Simulation summary

formula; symmetry; case; method; remark; result
tetragonal Sc4Co3RuC8; I-42m, #121; -; r2SCAN+rVV10; -; formation energy -0.36 eV/atom
FrAuSe; Cmcm; (100) surface, 14.6 Å film; TASK; -; CBM depth below vacuum 0.93 eV
cubic YZrZn2; Fm-3m, #225; La on the Y site (La_Y), 1 in 8; r2SCAN meta-GGA; -; "a-axis lattice constant 6.901 Å; ⟨d⟩ from the doped site to its 8 NNs 3.070 Å; relative change in mean atomic volume 0.970 %"
orthorhombic Y3C; Immm, #71; -; DFT (PBEsol); doubtful: it relaxed to a cell whose proportions differ from the given one's by over 8%; compression modulus 58 GPa
SrMg6In6; C2/m; neutral In interstitial, 26-atom cell, from the pure elements; HSE06 hybrid DFT; doubtful: it includes the strain energy of another functional's geometry; formation enthalpy 0.93 eV
monoclinic In2Ga8P5Sb5; Cm, #8; neutral vacant Sb site (Va_Sb) (site 1 of 5), 40-atom cell, from the pure elements; HSE06 hybrid DFT; doubtful; formation enthalpy 2.59 eV
Cu2VS4; -; As on the S site (As_S) in a sheet, 1 in 16; r2SCAN meta-GGA; -; "a-axis lattice constant 5.236 Å; distance between the outermost atomic planes 3.147 Å; ⟨d⟩ from the doped site to its 3 NNs 2.469 Å; relative change in area per atom -5.958 %"
rhombohedral Mn3N2(0001); R-3c, #167; 6.8 Å film; MS-B86bl; -; "density of states N(E) averaged over approximately EF ± 0.2 eV 0.699 states/eV per atom; near-EF spin polarization -25.41 %; largest local spin magnetic moment μ_spin 3.260 Bohr magnetons"
tetragonal Fr2MoOCl5; I4mm, #107; neutral vacant O site (Va_O), 36-atom cell; r2SCAN meta-GGA; -; "net magnetic moment of the simulation cell (spin only) 6 Bohr magnetons; largest local spin magnetic moment μ_spin 2.138 Bohr magnetons"
hexagonal Al3As2Sb(10-10); P63mc, #186; 10.7 Å film; DFT (PBEsol); -; CBM depth below vacuum 4.01 eV
cubic MgZrRhCu; F-43m, #216; neutral Cu antisite on the Mg site (Cu_Mg), 32-atom cell, from the pure elements; PET-OMat-S (machine-learned potential); -; formation enthalpy 0.74 eV
Gd3Pd3CdSn2; Amm2; -; DFT (PBEsol); -; "mass per unit volume 9.830 g/cc; avg. NN distance rNN 2.847 Å; a-axis lattice constant 3.937 Å; b lattice parameter 13.00 Å; c-axis length 7.530 Å; mean bond length at the Sn site for 4-fold coordination 2.774 Å"